Computed values

ZB AlN containing 8.33% calcium and 4.17% tantalum (cation basis), stress-free, one quasi-random Al42Ca4Ta2N48 cell; r²SCAN (remark: not checked against measurements); ΔE relative to wurtzite 105.2 meV per formula unit
Y-substituted GaN in the rocksalt structure (Y cation-site fraction 4.17%), stress-free, one quasi-random Ga46Y2N48 cell; r²SCAN (remark: the same calculation in r2SCAN+rVV10 missed its lab check); ΔE relative to wurtzite 873.6 meV per formula unit
zinc blende AlN with Zn on 16.7% of the cation sites and Hf on 16.7% of the cation sites, stress-free, one quasi-random Al32Zn8Hf8N48 cell; HSE06 on r²SCAN+rVV10 geometries (remark: not checked against measurements); ΔE relative to wurtzite 39.5 meV per formula unit
cation-deficient rocksalt Al0.67Sc0.33N with 18.8% Ti and 6.25% compensating vacancies on the cation sublattice, stress-free, one quasi-random Al20Sc16Ti9N48 cell; r²SCAN+rVV10 (remark: this method missed its lab check); ΔE relative to wurtzite -52.0 meV per formula unit
zinc blende AlN with Ca on 16.7% of the cation sites and Si on 16.7% of the cation sites, stress-free, one quasi-random Al32Ca8Si8N48 cell; LDA (remark: not checked against measurements); ΔE relative to wurtzite 59.7 meV per formula unit
magnesium-substituted zincblende Al0.75Sc0.25N with a cation-site dopant fraction of 12.5% balanced by vacancies at 4.17% of the nitrogen positions, stress-free, one quasi-random Al30Sc12Mg6N46 cell; LDA (remark: not checked against measurements); ΔE relative to wurtzite 110.2 meV per formula unit
Ga-substituted AlN in the rocksalt structure (Ga cation-site fraction 8.33%), stress-free, one quasi-random Al44Ga4N48 cell; HSE06 on r²SCAN+rVV10 geometries (remark: the same calculation in r2SCAN+rVV10 missed its lab check); ΔE relative to wurtzite 360.0 meV per formula unit
Ga-substituted Al0.83Sc0.17N in the rocksalt structure (Ga cation-site fraction 8.33%), stress-free, one quasi-random Al36Sc8Ga4N48 cell; r²SCAN (remark: the same calculation in r2SCAN+rVV10 missed its lab check); ΔE relative to wurtzite 300.7 meV per formula unit
zinc-substituted zincblende GaN with a cation-site dopant fraction of 6.25% balanced by vacancies at 2.08% of the nitrogen positions, stress-free, one quasi-random Ga45Zn3N47 cell; HSE06 on r²SCAN+rVV10 geometries (remark: not checked against measurements); ΔE relative to wurtzite 6.3 meV per formula unit
cubic zinc-blende AlN with 4.17% of the cations substituted by Y, stress-free, one quasi-random Al46Y2N48 cell; LDA (remark: not checked against measurements); ΔE relative to wurtzite 52.7 meV per formula unit
NaCl-type GaN with 4.17% Mg and 4.17% Hf substitution on the cation sublattice, stress-free, one quasi-random Ga44Mg2Hf2N48 cell; r²SCAN (remark: the same calculation in r2SCAN+rVV10 missed its lab check); ΔE relative to wurtzite 814.2 meV per formula unit
zinc blende Al0.83Sc0.17N with compensating vacancies on 2.08% of the cation sites and compensating vacancies on 2.08% of the N sites, stress-free, one quasi-random Al39Sc8N47 cell; r²SCAN+rVV10 (remark: not checked against measurements); ΔE relative to wurtzite 90.8 meV per formula unit
rock salt Al0.83Sc0.17N with Ga on 33.3% of the cation sites, stress-free, one quasi-random Al24Ga16Sc8N48 cell; HSE06 on r²SCAN+rVV10 geometries (remark: the same calculation in r2SCAN+rVV10 missed its lab check); ΔE relative to wurtzite 409.5 meV per formula unit
cubic zinc-blende AlN with 33.3% of the cations substituted by Dy, stress-free, one quasi-random Al32Dy16N48 cell; r²SCAN+rVV10 (remark: not checked against measurements); ΔE relative to wurtzite 91.7 meV per formula unit
Al0.67Sc0.33N:O in the held-flat layered hexagonal structure, O on 12.5% of anion sites, compensating cation vacancies on 4.17% of cation sites, stress-free, one quasi-random Al30Sc16N42O6 cell; GGA-PBEsol (remark: not checked against measurements); ΔE relative to wurtzite 50.8 meV per formula unit
rock salt AlN with B on 6.25% of the cation sites, stress-free, one quasi-random Al45B3N48 cell; HSE06 on r²SCAN+rVV10 geometries (remark: the same calculation in r2SCAN+rVV10 missed its lab check); ΔE relative to wurtzite 350.2 meV per formula unit
layered hexagonal (held flat) AlN with Ca on 16.7% of the cation sites and Ti on 16.7% of the cation sites, stress-free, one quasi-random Al32Ca8Ti8N48 cell; GGA-PBEsol (remark: not checked against measurements); ΔE relative to wurtzite 126.2 meV per formula unit
rock salt GaN with Gd on 8.33% of the cation sites, stress-free, one quasi-random Ga44Gd4N48 cell; LDA (remark: the same calculation in r2SCAN+rVV10 missed its lab check); ΔE relative to wurtzite 739.1 meV per formula unit
layered hexagonal (held flat) Al0.83Sc0.17N with La on 2.08% of the cation sites, stress-free, one quasi-random Al39Sc8LaN48 cell; r²SCAN+rVV10 (remark: not checked against measurements); ΔE relative to wurtzite 170.5 meV per formula unit
NaCl-type ZnO with 25% Li and 25% Sc substitution on the cation sublattice, stress-free, one quasi-random Zn24Li12Sc12O48 cell; r²SCAN (remark: the same calculation in r2SCAN+rVV10 missed its lab check); ΔE relative to wurtzite -94.3 meV per formula unit
rocksalt (RS) Al0.67Sc0.33N supercell with substitutional doping of 8.33 Mg per 100 cations and 8.33 O per 100 anions, stress-free, one quasi-random Al28Sc16Mg4N44O4 cell; GGA-PBEsol (remark: the same calculation in r2SCAN+rVV10 missed its lab check); ΔE relative to wurtzite 10.2 meV per formula unit
zinc blende GaN with O on 6.25% of the anion sites and compensating vacancies on 2.08% of the cation sites, stress-free, Ga47N45O3 cell; GGA-PBEsol (remark: not checked against measurements); ΔE relative to wurtzite 13.9 meV per formula unit
Hf-doped layered hexagonal Al0.67Sc0.33N with charge-compensating cation vacancies (Hf on 12.5%, vacancies on 4.17% of cation sites), layers held flat, stress-free, one quasi-random Al24Sc16Hf6N48 cell; r²SCAN (remark: not checked against measurements); ΔE relative to wurtzite 44.9 meV per formula unit
layered hexagonal phase of ZnO with a magnesium cation fraction of 75%, constrained to stay flat, stress-free, one quasi-random Mg36Zn12O48 cell; HSE06 on r²SCAN+rVV10 geometries (remark: not checked against measurements); ΔE relative to wurtzite -27.6 meV per formula unit
cubic zinc-blende GaN with 16.7% of the cations substituted by Sc, stress-free, one quasi-random Ga40Sc8N48 cell; GGA-PBEsol (remark: not checked against measurements); ΔE relative to wurtzite 18.2 meV per formula unit
layered hexagonal phase of AlN with a scandium cation fraction of 27.1%, constrained to stay flat, stress-free, one quasi-random Al35Sc13N48 cell; GGA-PBEsol (remark: not checked against measurements); ΔE relative to wurtzite 64.2 meV per formula unit
(Zn, Nb) co-doped layered hexagonal GaN with 8.33% Zn and 4.17% Nb on the cation sites, layers held flat, stress-free, one quasi-random Ga42Zn4Nb2N48 cell; r²SCAN (remark: not checked against measurements); ΔE relative to wurtzite 418.6 meV per formula unit
zb-AlN supercell whose cation sublattice is 4.17% magnesium and whose anion sublattice is 4.17% oxygen, stress-free, one quasi-random Al46Mg2N46O2 cell; r²SCAN (remark: not checked against measurements); ΔE relative to wurtzite 50.8 meV per formula unit
Ge-doped layered hexagonal GaN with charge-compensating cation vacancies (Ge on 18.8%, vacancies on 6.25% of cation sites), layers held flat, stress-free, one quasi-random Ga36Ge9N48 cell; HSE06 on r²SCAN+rVV10 geometries (remark: not checked against measurements); ΔE relative to wurtzite 399.8 meV per formula unit
silicon-doped zinc blende Al0.75Sc0.25N, 18.8% of cation sites, with vacancy compensation on 6.25% of cation sites, stress-free, one quasi-random Al24Sc12Si9N48 cell; r²SCAN (remark: not checked against measurements); ΔE relative to wurtzite 63.6 meV per formula unit
rock salt Zn0.67Mg0.33O with Sr on 8.33% of the cation sites, stress-free, one quasi-random Zn28Mg16Sr4O48 cell; LDA (remark: the same calculation in r2SCAN+rVV10 missed its lab check); ΔE relative to wurtzite 59.1 meV per formula unit
B-substituted AlN in the rocksalt structure (B cation-site fraction 8.33%), stress-free, one quasi-random Al44B4N48 cell; HSE06 on r²SCAN+rVV10 geometries (remark: the same calculation in r2SCAN+rVV10 missed its lab check); ΔE relative to wurtzite 372.6 meV per formula unit